With DFT-r2SCAN, we obtain for orthorhombic Ge₃O₈Ti(010) in Cmmm, No. 65 an ionization energy of 8.1 eV. With DFT-PBEsol, we obtain for the (11-20) surface of Pd3Pb2Sb in P63/mmc a surface energy of 0.9 J/m2.